We ran r²SCAN+rVV10 on NiPd$_3$Ge$_4$ (space group No. 9) (remark: doubtful: it includes the strain energy of another functional's geometry) and found that its NiGe–PdGe mixing energy (Pnma endmembers as reference) is 25.85 meV atom⁻¹.